B3LYP-D4/C-PCM with no outer waters gives the monocation [CuF(H2O)5]⁺ in water solution (six-coordinate octahedral, total spin 1/2) an internuclear distance of the Cu–F bond of 1.868 Å, a shortest Cu–OH2 bond length of 2.019 Å and a longest Cu–O(H2O) bond of 2.341 Å.
LC-ωPBE-D3(BJ)/SMD//B3LYP-D4 predicts that the Si-O bond-breaking step in wet etching of Zr silicate by aqueous H3PO4 (cluster model Si(OH)3-OZr(OH)3) (with 3 extra explicit water molecules and 1 M etchant, via an associative route) (remark: this method missed its lab check; the change with temperature is unreliable; the metal has fewer neighbors than in many solids, so may react far more easily than its film; the metal may hold too few waters; forms with a further bridge, which can be much lower, were left out) has a log10 k (Eyring, per bond, k in s⁻¹, 80 °C, 1 M etchant) of 2.4 and a log10 k (Eyring, per bond, k in s⁻¹, 160 °C, 1 M etchant) of 4.3.
scalar-relativistic CCSD(T) predicts that a homonuclear pair of neutral lithium atoms in isolation (head-on impact, CM-frame energies, lowest electronic state obtained) (remark: not checked against measurements) has an internuclear separation at closest approach for E = 1 eV of 1.569 Å, an internuclear separation at closest approach for E = 30 eV of 0.590 Å, an internuclear separation at closest approach for E = 100 eV of 0.3657 Å, an internuclear separation at closest approach for E = 300 eV of 0.1962 Å and an internuclear separation at closest approach for E = 1000 eV of 0.0860 Å.
rev-vdW-DF2 gives cyclo[CH2CH2CH2CH2CH2CH2CHCH] adsorbed on Si-terminated PtSi(011) (axes b < a < c) (remark: this method missed its lab check) an adsorption energy E_ads (negative = bound) of -1.88 eV and a formation energy referenced to gas-phase CH4 and H2 of 4.98 eV.
HSE06 hybrid DFT gives Al0.75Sc0.25N:P (wurtzite, 8.33% of anion sites substituted) (0 GPa, Al36Sc12P4N44 quasirandom supercell, single configuration) an open-circuit LA velocity along c, vL^D of 9.30 km/s.
ωB97X-D3(BJ) predicts that gaseous MnO(OH)⁺ (quartet, cation of: hydroxooxomanganese) has a Hirshfeld charge of the manganese atom of 1.01 e, a Hirshfeld charge on the terminal O atom bonded to the central Mn of -0.05 e, an OH group charge (Hirshfeld) of 0.03 e, a Hirshfeld ρs(Mn) of 3.56, an integrated spin density on the monoatomic O ligand of the central Mn (Hirshfeld partitioning) of -0.68 and a Hirshfeld spin population of the OH ligand of 0.11.
transition-state theory on r²SCAN+rVV10 gives the reaction CoCp2 → Co(C5H5)* + C5H5* (CoCp2 = bis(cyclopentadienyl)cobalt) at a full inhibitor layer of acetylacetone (enol) (bound by Hacac → C5H7O2* + ½ H2; 2.7 per nm²) on pristine Cu(111) (A = 1.48 nm², P = 10 Pa) (remark: not checked against measurements; a spectator ligand has slipped on or left its metal; from a constrained structure, not a true saddle; the inhibitors move aside, over an unknown barrier; the product can fall back, so it assumes a further step that takes 1 s; with estimated vibrations) a log10 of the net turnover frequency in s⁻¹ at 150 °C, neglecting competing reactions of -7.7, a log10 of the net turnover frequency in s⁻¹ at 250 °C, neglecting competing reactions of -8.6 and a log10 of the net turnover frequency in s⁻¹ at 350 °C, neglecting competing reactions of -9.6.
DD-RSH-CAM gives Gd on Ga's site in alpha-Ga2O3 [R-3c] (remark: the host's gap may be too wide; 4f levels left out) a transition level ε(0/+) measured from the VBM of 1.54 eV and a transition level ε(0/+) measured down from the CBM of 4.37 eV.
HSE06 hybrid DFT predicts that an N vacancy in a stack of amorphous Al2O3 between TiN(001) electrodes (in the electrode's outer plane at interface 1, at a site bonded to 1 Al + 5 Ti, 8.6×10¹³ per cm²) (remark: one site in one model; not checked against measurements) has an E_f(EF,electrode) relative to molecular N2 of 3.45 eV.
rev-vdW-DF2 gives an ordered monolayer of the thiol C12H23F3S (R-SH → RS* + H*, R = 12,12,12-trifluorododecyl, H* on a surface anion) on bare α-Al2O3(0001) slab (coverage 2.56 molecules nm⁻², 1 per surface cell) (remark: this kind of calculation missed its lab check) a monolayer thickness (top atom of the uncoated surface to top atom of the molecules, excluding H) of 10.5 Å.
LAK on r²SCAN geometries predicts that an O atom (neighbours Ga at 1.84 Å (which has 5 O), Ga at 1.89 Å (5 O), In at 2.13 Å (6 O); 2.68 Å from the defect) at an O vacancy holding two H (charge 0; as two H on metals; the missing O was bonded to 1 Ga and 3 Zn; nearest metals Zn at 1.7 Å, Zn at 1.9 Å, Zn at 1.9 Å, Ga at 2.4 Å and In at 3.5 Å) in a-In–Ga–Zn–O with cation ratio In:Ga:Zn = 1:2:1 (remark: such values missed their lab check; a learned potential made the glass; includes a lasting rearrangement of the glass) has a nuclear quadrupole coupling constant C_Q of ¹⁷O of 3.49 MHz and an asymmetry parameter η of the electric field gradient tensor of 0.82.
HSE06 hybrid DFT gives a phosphorus atom occupying an aluminum lattice site (P_Al) in aluminum nitride (charge +1, spin 1/2, about Cs symmetry, nucleus: Al with 4 N at 1.87 to 1.95 Å, 3.13 Å from the atom with the most spin, mean of 2 alike) (remark: this charge is never the stable one; the isotropic part lacks core polarization) an aluminum-27 A-tensor principal value closest to zero of 12.3 MHz, an intermediate-magnitude principal component of A(²⁷Al) of 12.6 MHz and an aluminum-27 A-tensor principal value with the largest magnitude of 16.4 MHz.